DFT results

Crystal, Space group, System, Method, Remark, Result, expt.
AuMn2CoO4, Pmmm, -, MACE-MPA-0 (machine-learned potential), -, lowest optical phonon at the zone centre (negative if imaginary) 48.71 cm⁻¹, -
ordered BaHf0.5Zr0.5O3, No. 123, -, PBE, without LO-TO splitting, highest zone-center phonon frequency 703 cm-1, -
K2NiF4-type Ca2SiO4, No. 139, -, HSE06@PBE, -, calculated band gap 6.43 eV, -
MnSe, No. 166, -, r2SCAN, -, mean electron effective mass 0.89 m_e, -
ordered Mg0.25Zn0.75O, No. 156, +3% [0001] uniaxial strain, PBEsol, doubtful, static dielectric constant 9.0, -
tetragonal ZrO2, -, +1.6% [100] uniaxial strain, HSE06@PBE, -, calculated smallest direct gap 6.117 eV, "ZrO2 (tetragonal, P42/nmc): smallest direct gap 5.87 eV (film, nanostructure, 5 nm layers in Al2O3 nanolaminate, Al2O3 absorption subtracted, optical transmission and reflection)"
GaAlN2, P3m1, -, HSE06, -, calculated band gap 4.01 eV, -
YVO3, Pnma, started as Pnma, r2SCAN, -, net magnetic moment 0.40 μB/atom, -